{"compound": "Cu2AgI4", "space_group": "P-42m, #111", "system": "(001)-plane biaxial strain: +1.2%", "method": "GFN1-xTB (tight binding)", "wavenumber of the lowest-lying optical phonon at the Brillouin zone centre (negative if imaginary) [1/cm]": 45.05}
{"compound": "chalcopyrite zinc silicon nitride", "system": "(110)-plane biaxial strain: +1%", "method": "DFT-PBEsol", "wavenumber of the lowest-lying optical phonon at the Brillouin zone centre (negative if imaginary) [1/cm]": 175.4}
{"compound": "Zn3CdO4", "space_group": "R3m, #160", "system": "(11-20)-plane biaxial strain: -2.4%", "method": "SevenNet-l3i5 (machine-learned potential)", "wavenumber of the lowest-lying optical phonon at the Brillouin zone centre (negative if imaginary) [1/cm]": 41.25}
{"compound": "Mg3VO4", "space_group": "P2/c", "system": "-1.2% biaxial strain in the (100) plane", "method": "DFT-HSE06", "wavenumber of the lowest-lying optical phonon at the Brillouin zone centre (negative if imaginary) [1/cm]": 222.6}
{"compound": "BiZnTi", "space_group": "I4/mmm, #139", "system": "shear strain of +3.6% between the [110] and [001] directions", "method": "PET-OMat-S (machine-learned potential)", "wavenumber of the lowest-lying optical phonon at the Brillouin zone centre (negative if imaginary) [1/cm]": 54.62}
{"compound": "ScGeSe3", "space_group": "Cmc21", "system": "+1% biaxial strain in the (010) plane", "method": "r2SCAN+rVV10", "wavenumber of the lowest-lying optical phonon at the Brillouin zone centre (negative if imaginary) [1/cm]": 20.13}
{"compound": "Pt9Al2Sn", "space_group": "P-3m1", "method": "DFT-r2SCAN", "wavenumber of the lowest-lying optical phonon at the Brillouin zone centre (negative if imaginary) [1/cm]": 39.30}
{"compound": "Ga2RhMg3", "space_group": "Immm, #71", "system": "+1% uniaxial strain parallel to [100]", "method": "MACE-MPA-0 (machine-learned potential)", "remark": "doubtful: it relaxed to a cell whose proportions differ from the given one's by over 8%", "wavenumber of the lowest-lying optical phonon at the Brillouin zone centre (negative if imaginary) [1/cm]": 68.69}